Computed values

| Crystal | Space group | Case | Theory | Electronic permittivity, as AMSET was given it |
|---|---|---|---|---|
| monoclinic PbCuAsO₄ | P2/c | temperature: 600, bands: hse06, carriers: electrons, doping: 19 | perturbation theory (r2SCAN+U) | 3.9 |
| monoclinic Na₂GeSe₃ | P2₁/c | - | perturbation theory (r2SCAN) | 4.7 |
| tetragonal HgGaAlSe₄ | I4̄ | - | perturbation theory (r2SCAN) | 7.1 |
| monoclinic YBi₃S₆ | P2₁/m | - | perturbation theory (r2SCAN) | 9.6 |
| monoclinic GeSi₂S₆ | C2/c | - | perturbation theory (r2SCAN) | 5.4 |
| orthorhombic ordered Mg₀.₇₅Zn₀.₂₅Se | Pmn2₁ | temperature: 900, bands: hse06, carriers: holes, doping: 19 | perturbation theory (r2SCAN) | 4.7 |
| orthorhombic Sr₂Sn | Pnma | - | perturbation theory (r2SCAN) | 13.4 |
| stannite-type CuZn₂GaSe₄ | - | - | perturbation theory (r2SCAN) | 7.6 |
| cubic ordered Mg₀.₇₅Zn₀.₂₅O | Pm3̄m | - | perturbation theory (r2SCAN) | 3.4 |
| monoclinic BiSe₂ | C2/m | - | perturbation theory (r2SCAN) | 15.0 |
| monoclinic Ag₂ZnSiO₄ | Pc | - | perturbation theory (r2SCAN) | 4.0 |
| orthorhombic BaH₂ | - | - | perturbation theory (r2SCAN) | 3.9 |
| monoclinic CsSbS₂ | P2₁/c | - | perturbation theory (r2SCAN) | 5.2 |
| hexagonal NaBeSb | P6₃/mmc | temperature: 900, bands: hse06, carriers: holes, doping: 19 | perturbation theory (r2SCAN) | 8.6 |
| tetragonal BeAl₂S₄ | I4̄ | temperature: 600, bands: hse06, carriers: holes, doping: 19 | perturbation theory (r2SCAN) | 4.7 |
| rhombohedral ZrSnO₃ | R3̄ | - | perturbation theory (r2SCAN) | 4.3 |
| SnWO4 | Pnna | - | perturbation theory (r2SCAN) | 6.4 |
| Bi4Te3Se3 | R3m | temperature: 600, bands: hse06, carriers: holes, doping: 19 | perturbation theory (r2SCAN) | 19.3 |
| tetragonal AgAlGeSe₄ | I4̄ | - | perturbation theory (r2SCAN) | 7.0 |
| Na5InS4 | P21/m | - | perturbation theory (r2SCAN) | 3.8 |
| cubic PtSnTe | P2₁3 | - | perturbation theory (r2SCAN) | 28.8 |
| Cd3BeTe4 | P-43m | - | perturbation theory (r2SCAN) | 7.4 |
| monoclinic CaZn₂Te₃ | Cc | - | perturbation theory (r2SCAN) | 6.4 |
| orthorhombic Na₂AgP | Cmcm | - | perturbation theory (r2SCAN) | 8.7 |